SCAN+rVV10 gives M-DyNbO₄ a largest local spin magnetic moment μ_spin of 4.907 Bohr magnetons.

AM05 gives PbCoS₂ [P4/nmm] (↑↓↑↓ spin stacking of (110) planes) (remark: doubtful) a net magnetization of 0.00 μB/atom.